| crystal | symmetry | system | theory | remark | result | measured |
|---|---|---|---|---|---|---|
| h-BN | - | S(N) | DD-RSH-CAM | this method missed its lab check | ε(+1/0) − Ev 4.85 eV; Ec − ε(+1/0) 1.88 eV; ε(0/-1) − Ev 5.25 eV; Ec − ε(0/-1) 1.48 eV | BN (cubic, F-43m): defect level below the conduction band 0.32 eV (single crystal, for S, donor, activation energy) |
| trigonal FOY | - | Ta(Y) | r²SCAN with HSE06 band edges | spin-orbit coupling matters here, and is left out; less sure for a partly filled d or f shell; the host's gap may be too narrow | ε(+2/+1) − Ev 4.55 eV; Ec − ε(+2/+1) 2.08 eV; ε(+1/0) − Ev 4.96 eV; Ec − ε(+1/0) 1.67 eV | - |
| Ti_S point defect in suspended monolayer 1T-SnS2 | - | - | r²SCAN+rVV10 | the same atoms are lower as another defect; an unsure charge correction; such values missed their lab check | ε(+2/+1) − Ev 0.51 eV; Ec − ε(+2/+1) 1.44 eV; position of the +2/+1 defect transition level relative to E_vac -6.60 eV | - |
| zinc-blende SiGe | F-43m | Rh on Si's site, an ordered alloy, net spin 0 μB at charge +1 and 1 μB at charge 0 | DD-r²SCAN | the same atoms are lower as another defect | ε(+1/0) − Ev 0.48 eV; Ec − ε(+1/0) 0.62 eV | - |
| cubic perovskite O3SrTi | - | As(O) | HSE06 | an unsure finite-size correction; the host's gap is unsure; not checked against measurements | ε(+5/+3) − Ev 2.26 eV; Ec − ε(+5/+3) 1.07 eV | - |
| O2Zr | P42/nmc | F(i) | HSE06 | a lower state may be missing; the host's gap may be too narrow; this method missed its lab check | ε(+3/+1) − Ev 1.63 eV; Ec − ε(+3/+1) 4.11 eV; ε(+1/-1) − Ev 2.14 eV; Ec − ε(+1/-1) 3.60 eV | - |
| cubic Y2O3 | Ia-3 | Bi on Y's site, on the 8a site with 6 O neighbours at a mean 2.28 Å | r²SCAN with HSE06 band edges | spin-orbit coupling matters here, and is left out; the host's gap may be too narrow | ε(+2/0) − Ev 1.75 eV; Ec − ε(+2/0) 3.91 eV; ε(0/-2) − Ev 4.74 eV; Ec − ε(0/-2) 0.91 eV | - |
| zinc-blende InP | F-43m | Co on In's site | r²SCAN+rVV10 with HSE06 band edges | less sure for a partly filled d or f shell; a charge may not be stable; this method missed its lab check | ε(+2/0) − Ev 0.01 eV; Ec − ε(+2/0) 1.40 eV | - |
| Mn-for-W substitution in a freestanding 2H-phase WS2 monolayer | - | - | r²SCAN+rVV10 | such values missed their lab check | ε(+1/0) − Ev 0.49 eV; Ec − ε(+1/0) 1.49 eV; position of the +1/0 defect transition level relative to E_vac -5.46 eV; ε(0/-1) − Ev 1.50 eV; Ec − ε(0/-1) 0.47 eV; position of the 0/-1 defect transition level relative to E_vac -4.45 eV | - |
| cubic diamond (C) | - | F(C), overall spin moment 2 μB when the defect charge is -1, 1 μB when it is -2 | HISS | this method missed its lab check | ε(-1/-2) − Ev 5.60 eV; Ec − ε(-1/-2) 0.42 eV | - |
| gamma-InSe | R3m | C(i) | DD-RSH-CAM | a lower state may be missing; a charge may not be stable; this method missed its lab check | ε(+1/0) − Ev 0.11 eV; Ec − ε(+1/0) 1.33 eV | - |
| HfO4Zr | P21 | N(O), chemically ordered alloy, host site 2a with 2 Zr/1 Hf/1 O coordination, d_avg = 2.21 Å | HSE06 | a charge may not be stable; an unsure finite-size correction; the carriers may be the host's own; the host's gap may be too narrow; not checked against measurements | ε(+5/+4) − Ev 0.15 eV; Ec − ε(+5/+4) 5.59 eV | - |
| single interstitial Ru atom in a-Al2SiO5 | - | averaged over cells with only the lowest-energy site of each counted | DD-PBE0 on r²SCAN geometries | not checked against measurements; a learned potential made the glass | ε(+3/+2) − Ev 2.55 eV; ε(+2/+1) − Ev 3.92 eV; ε(+1/0) − Ev 4.85 eV; ε(0/-1) − Ev 5.72 eV | - |
| monoclinic HfO2 | P21/c | B(i), μ_tot(q = +3) = 0 μB, μ_tot(q = +2) = 1 μB, q = +3 in a metastable atomic configuration | HSE06 | one charge is never the lowest (negative U) | ε(+3/+2) − Ev 4.15 eV; Ec − ε(+3/+2) 1.57 eV | - |
| Al7InN8 | Cm | Ta(In), ordered alloy | DD-RSH-CAM | spin-orbit coupling matters here, and is left out; less sure for a partly filled d or f shell; a charge may not be stable | ε(0/-1) − Ev 5.18 eV; Ec − ε(0/-1) 0.05 eV | - |
| substitutional defect C_Cl in an unsupported BiOCl sheet one monolayer thick | - | - | HSE06 | the same atoms are lower as another defect; one charge is never the lowest in HSE06 (negative U); such values missed their lab check | ε(+2/+1) − Ev 3.03 eV; Ec − ε(+2/+1) 0.74 eV; position of the +2/+1 defect transition level relative to E_vac -5.15 eV; ε(+1/0) − Ev 3.46 eV; Ec − ε(+1/0) 0.31 eV; position of the +1/0 defect transition level relative to E_vac -4.72 eV | - |
| rhombohedral AlF3 | - | W(i) | HSE06 | a lower state may be missing; not converged with the cell's size; spin-orbit coupling matters here, and is left out; less sure for a partly filled d or f shell; the host's gap may be too narrow; this method missed its lab check | ε(+1/0) − Ev 7.00 eV; Ec − ε(+1/0) 3.53 eV; ε(0/-1) − Ev 8.93 eV; Ec − ε(0/-1) 1.61 eV; ε(-1/-2) − Ev 9.67 eV; Ec − ε(-1/-2) 0.87 eV | - |
| c-Si | - | Au(i), μ_tot(q = 0) = 1 μB, μ_tot(q = -1) = 0 μB, q = -1 in a metastable atomic configuration | HISS | one charge is never the lowest (negative U); this method missed its lab check | ε(0/-1) − Ev 1.42 eV; Ec − ε(0/-1) 0.00 eV | - |
| α-GeSe | Pnma | As(Ge) | HSE06 | this method missed its lab check | ε(+1/-1) − Ev 0.95 eV; Ec − ε(+1/-1) 0.42 eV | - |
| cross-layer V_S–N_S complex in freestanding single-layer 2H-MoS2 | - | - | HSE06 | such values missed their lab check | ε(+1/0) − Ev 0.73 eV; Ec − ε(+1/0) 1.49 eV; position of the +1/0 defect transition level relative to E_vac -5.64 eV; ε(0/-1) − Ev 1.62 eV; Ec − ε(0/-1) 0.60 eV; position of the 0/-1 defect transition level relative to E_vac -4.75 eV | - |
| tetragonal O3PbTi | P4mm | Ta(Pb) | r²SCAN with HSE06 band edges + a polaron self-interaction correction | spin-orbit coupling matters here, and is left out; less sure for a partly filled d or f shell; the host's gap is unsure | ε(+3/+2) − Ev 2.58 eV; Ec − ε(+3/+2) 0.48 eV | - |
| α-Al2O3 | - | B(O) | r²SCAN with HSE06 band edges | the host's gap may be too narrow | ε(0/-1) − Ev 5.14 eV; Ec − ε(0/-1) 2.97 eV; ε(-1/-2) − Ev 6.26 eV; Ec − ε(-1/-2) 1.85 eV | - |
| Mo interstitial inside the layer of free-standing monolayer 2H-MoTe2 | - | - | dielectric-dependent range-separated hybrid r²SCAN | the defect holds the carrier little better than the perfect sheet does; such values missed their lab check | ε(-1/-2) − Ev 2.00 eV; Ec − ε(-1/-2) -0.09 eV; position of the -1/-2 defect transition level relative to E_vac -3.40 eV | - |
| Al7BN8 | Cm | Na(i), ordered alloy | r²SCAN with HSE06 band edges | a lower state may be missing; the carriers may be the host's own; the host's gap may be too narrow | ε(+1/0) − Ev 4.24 eV; Ec − ε(+1/0) 0.84 eV | - |
| α-quartz O2Si | P3221 | O(i)-P(Si) pair, ground-state structure at each charge state q | HSE06 | not checked against measurements | ε(+1/0) − Ev 2.79 eV; pressure coefficient of the (+1/0) transition level relative to the valence band maximum -5 meV/GPa; pressure coefficient of EC − ε(+1/0) 110 meV/GPa | - |
| α-GeTe | R3m | Gd on Ge's site | HSE06 + a hydrogenic model with r²SCAN's band mass | spin-orbit coupling matters here, and is left out; this method missed its lab check; 4f levels left out | ε(+1/0) − Ev 0.73 eV; Ec − ε(+1/0) 0.00 eV | - |
| β-Ga2O3 | C2/m | Cr(Ga), 4i lattice site, nearest-neighbour shell of 6 O atoms, mean separation 2.00 Å | DD-RSH-CAM | less sure for a partly filled d or f shell; the carriers may be the host's own; a charge may not be stable; the host's gap may be too wide; this method missed its lab check | ε(+3/+2) − Ev 0.59 eV; Ec − ε(+3/+2) 5.15 eV | - |
| extra indium atom in H-free silicon oxycarbide glass containing 9% C | - | averaged over cells with only the lowest-energy site of each counted | PBEsol on r²SCAN geometries | not checked against measurements; the glass is a bond-switching model; a charge between them is left out, as it didn't stay on the guest; inside a band | ε(+3/+1) − Ev -0.34 eV | - |
| cubic AsB | F-43m | H(i), ground-state structure at each charge state q | r2SCAN | not checked against measurements | ε(0/-1) − Ev 0.75 eV; pressure coefficient of the (0/-1) transition level relative to the valence band maximum -13 meV/GPa; pressure coefficient of EC − ε(0/-1) 6 meV/GPa | - |
| MgO | Fm-3m | P on Mg's site | r²SCAN with HSE06 band edges | an unsure finite-size correction; the host's gap may be too narrow | ε(+3/+1) − Ev 3.34 eV; Ec − ε(+3/+1) 3.20 eV | - |
| GaInO4Zn | P2/m | Va(O)-Va(In) pair, cation-ordered, In site with 6 O neighbours (mean 2.19 Å) and O site with 3 In + 1 Zn neighbours (mean 2.12 Å), moment 1 μB in charge state 0 and 0 μB in charge state -1 | r2SCAN | this method missed its lab check | ε(0/-1) − Ev 0.31 eV; Ec − ε(0/-1) 1.48 eV | - |
| B-Nb2O5 | C2/c | Cr on Nb's site | HSE06 | less sure for a partly filled d or f shell; the host's gap is unsure; this method missed its lab check | ε(+1/0) − Ev 1.25 eV; Ec − ε(+1/0) 2.92 eV | - |